Computed values

When a (001)-oriented surface of neodymium monophosphide (NdP) in No. 225 (film thickness 5.8 Å) is calculated with PBEsol+D3 (remark: doubtful: the run may have ended in a false, metastable or unconverged electronic or spin state), the largest spin moment on one atom is 3.461 μB.

When MnRb2Se2 in No. 72 is calculated with PBEsol (remark: not the ground state), the largest spin moment on one atom is 4.232 μB.

When a neutral H monovacancy in H4PtSr in No. 71 (simulation box of 36 atoms) is calculated with r2SCAN, the largest spin moment on one atom is 0.313 μB.

We ran HSE06+D3(BJ) on a freestanding sheet of Cl4NaOOs in No. 12 (1L) (remark: doubtful) and found that its largest spin moment on one atom is 0.991 μB.

We ran HSE06 on Fe-site Cr in iron digermanide (FeGe2) in No. 140 (site fraction 1/8) and found that its largest spin moment on one atom is 3.173 μB.

When the CoFeLa2O6(11-20) surface in No. 148 (film thickness 5.4 Å) is calculated with r2SCAN, the largest spin moment on one atom is 3.602 μB.

When Mn2O7PV in No. 8 is calculated with r2SCAN, the largest spin moment on one atom is 4.191 μB.

When the FeO6RuSr(11-20) surface in No. 149 (film thickness 5.0 Å) is calculated with r²SCAN+rVV10, the largest spin moment on one atom is 2.911 μB.

We ran PBEsol on Br6MnNa2Pb in No. 146 and found that its largest spin moment on one atom is 4.449 μB.

When Mn-site Bi in kutnohorite C2CaMnO6 (site fraction 1/4) is calculated with PBEsol, the largest spin moment on one atom is 4.468 μB.

We ran r2SCAN on chromous bromide (CrBr2) in No. 136 and found that its largest spin moment on one atom is 3.724 μB.

We ran HSE06 on the O4TiV(010) surface in No. 11 (film thickness 3.7 Å) and found that its largest spin moment on one atom is 0.785 μB.

When F-site S in F6MnSr in No. 166 (site fraction 1/24) is calculated with HISS, the largest spin moment on one atom is 2.910 μB.

We ran r²SCAN+rVV10 on the CoFe2Ni(11-20) surface in No. 160 (film thickness 6.2 Å) and found that its largest spin moment on one atom is 3.207 μB.

When BaF6KV in No. 156 is calculated with WC, the largest spin moment on one atom is 1.797 μB.

When the (100) surface of FeCoHfSi2 in I-4m2 (3.8 Å film) is calculated with HSE06, the largest spin moment on one atom is 2.935 μB.

When a thin (010)-oriented layer of Ag3F7Mn (thickness: approx. 11 Å, indexing: ordered cell) is calculated with PBEsol, the largest spin moment on one atom is 2.487 μB.

When RbCrSnSe4 in Pm is calculated with LDA (remark: doubtful: the moment doesn't fit the electron count, so bands are partly filled on this k-mesh), the largest spin moment on one atom is 3.076 μB.

When Ti3Cr2C2N3 in R-3m is calculated with HSE06, the largest spin moment on one atom is 2.492 μB.

We ran N12 on Br6Cs2MnSr in No. 164 and found that its largest spin moment on one atom is 4.349 μB.

When Ca2FeLaO6 in No. 148 is calculated with PBEsol+U (remark: not the ground state), the largest spin moment on one atom is 2.860 μB.

When Br2CoF2K2 in No. 12 is calculated with PBEsol, the largest spin moment on one atom is 2.510 μB.

We ran PBEsol on the Br6CsMnY(11-20) surface in No. 149 (film thickness 14.0 Å) and found that its largest spin moment on one atom is 4.468 μB.

When Tl2ReCl2Br4 in C2/m is calculated with PBEsol+SOC (remark: not the ground state), the largest spin moment on one atom is 2.164 μB and the largest orbital moment on one atom, in size is 0.053 μB.